With r²SCAN, we obtain for Al4CuPdSc2 (Amm2, #38) a unit-cell edge length a of 6.647 Å, a cell parameter along the b axis of 4.149 Å, a c-axis length of 9.717 Å, a ρ_calc of 4.558 g/cm3, a mean NN distance of 2.552 Å and a minimum nearest-neighbour distance of 2.477 Å.
Calculations on AlInN2 (Pmm2, #25) with r²SCAN yield a unit-cell edge length a of 3.289 Å, a cell parameter along the b axis of 10.14 Å and a c-axis length of 4.598 Å.